Computed values

Compound, Theory, I-H bond length in the transition state (breaking bond) [Å], "H–O distance in the transition state, forming bond [Å]", "Magnitude of the imaginary vibrational wavenumber at the saddle point, slab kept rigid [1/cm]", net charge on the adsorbate at the saddle point (Bader partitioning) [e], Zero-point vibrational energy correction to the forward reaction barrier [eV]
reaction between surface-bound HI and O that leaves OH and I adsorbed on a δ-Ni2Si(100) surface terminated by nickel (Miller indices for b < a < c), rev-vdW-DF2, 1.64, 4.79, 82, -1.16, 0.00